DFT results

compound; symmetry; system; theory; remark; result
monoclinic intermetallic Ni4Co2AuIn3; #6; -; r2SCAN meta-GGA; -; magnetic moment per atom 0.48 μB per atom
tetragonal intermetallic BaMg2LaNi; #123; -; r2SCAN meta-GGA; -; density of states within about 0.2 eV of the Fermi energy 0.577 states/eV per atom
monoclinic C22H14N2; #14; pressure: 6 GPa; r2SCAN+D3(BJ); -; "a-axis length 8.536 angstrom; b lattice parameter 4.912 angstrom; lattice parameter c 14.24 angstrom; ρ_calc 1.796 g/cm^3; mean NN distance 1.152 angstrom; shortest N–neighbor distance in the first coordination shell 1.010 angstrom"
tetragonal intermetallic NbRu2Al3; #123; -; GGA-PBEsol; -; cell volume per atom 14.3 Å³/atom
tetragonal intermetallic MnAlPb; #129; -; TASK; -; magnetic moment per atom 1.06 μB per atom
TiNiAl2; P4/mmm; -; RPA@r2SCAN; -; formation energy per atom -0.52 eV/atom
orthorhombic intermetallic Ta4VW; #51; -; PET-OMat-S (machine-learned potential); -; bulk elastic modulus 195 GPa
rhombohedral Na4CdAs2 (sodium cadmium arsenide); #166; biaxial ε_∥ = +1.2%, (0001) plane; SevenNet-0 (machine-learned potential); -; cell volume per atom 29.8 Å³/atom
half-Heusler ZrPtPb; -; -; r2SCAN meta-GGA; -; formation energy per atom -0.90 eV/atom
trigonal HfNbCPb; #164; -; PET-OMAD-S (machine-learned potential); -; formation energy per atom -0.54 eV/atom
cubic Mn4FeRu3Ni4In4; #215; -; GGA-PBEsol; -; calculated bandgap 0.00 eV
orthorhombic vanadium dioxide; #63; +2.25% biaxial strain in (001), no Poisson relaxation; r2SCAN meta-GGA; doubtful: the run may have ended in a false, metastable or unconverged electronic or spin state; "density of states within about 0.4 eV of the Fermi energy 0.414 states/eV per atom; E_strained − E_unstrained 14.81 meV/atom; mean in-plane normal stress in the tension-positive convention 7.123 GPa"
tetragonal intermetallic LaRuGa3; #107; -; MS-B86bl; -; density of states within about 0.2 eV of the Fermi energy 0.587 states/eV per atom
Fe5Pt3; I4/mmm; -; MACE-MPA-0 (machine-learned potential); -; "isotropic shear modulus μ (Hill approximation) 75.01 GPa; Young's modulus E in the Hill approximation 200.5 GPa; stiffness matrix element C11 277.3 GPa; stiffness matrix element C12 149.6 GPa; stiffness matrix element C13 184.7 GPa; stiffness matrix element C33 248.0 GPa"
tetragonal GdPd2Si2 (gadolinium palladium silicide); #139; under uniaxial strain of -3% in the [001] direction; optPBE-vdW; -; calculated bandgap 0.00 eV
tetragonal silver bismuth telluride; #122; -; PBEsol+D3; -; formation energy per atom 0.09 eV/atom
orthorhombic TiTa2NiSi4 (titanium tantalum nickel silicide); #25; pressure: 6 GPa; DFT-LDA; -; density of states within about 0.2 eV of the Fermi energy 0.679 states/eV per atom
monoclinic ordered In1.5Ga0.5NAs; #8; -; r2SCAN meta-GGA; -; calculated bandgap 0.00 eV
rhombohedral strontium hexafluoroplumbate; #148; -; r2SCAN+D3(BJ); -; formation energy per atom -2.98 eV/atom
hexagonal InSH; #187; -; GGA-PBEsol; -; cell volume per atom 14.3 Å³/atom
PuGa3; Pm-3m; -; HSE06 hybrid DFT; -; magnetic moment per atom 0.00 μB per atom
cubic intermetallic MoPt3; #221; -; r2SCAN+SOC; -; "density of states within about 0.2 eV of the Fermi energy 0.732 states/eV per atom; largest local spin magnetic moment μ_spin 1.669 Bohr magnetons; highest atom-resolved orbital moment m_L in absolute value 0.039 Bohr magnetons"
cubic intermetallic Co7Pt; #225; -; r2SCAN meta-GGA; -; calculated bandgap 0.00 eV
hexagonal chromium dinitride; #194; -; HSE06 hybrid DFT; -; cell volume per atom 7.6 Å³/atom
orthorhombic CsRbSrH4 (cesium rubidium strontium hydride); #63; -; AM05; without LO-TO splitting; top zone-centre optical mode 1237 cm⁻¹
tetragonal intermetallic Sc5Co4Ga; #123; -; GGA-PBEsol; -; formation energy per atom -0.42 eV/atom
hexagonal Ta4SnC2Se; #187; under uniaxial strain of +3% in the [1-100] direction; GGA-PBEsol; -; cell volume per atom 15.0 Å³/atom
cubic intermetallic RhCoHgAl; #216; in the unit cell of RhCoZnAl; r2SCAN meta-GGA; -; magnetic moment per atom 0.11 μB per atom
Mg2Pt9Pd; P4/mmm; -; GGA-PBEsol; -; cell volume per atom 14.9 Å³/atom
orthorhombic BaSrCdP2 (barium strontium cadmium phosphide); #36; -; SevenNet-l3i5 (machine-learned potential); -; cell volume per atom 29.1 Å³/atom
tetragonal intermetallic V8Re; #139; -; PET-OMat-S (machine-learned potential); -; formation energy per atom -0.12 eV/atom
PbGa2; I4/mmm; -; r2SCAN+SOC; doubtful: it relaxed to a cell whose proportions differ from the given one's by over 8%; cell volume per atom 22.8 Å³/atom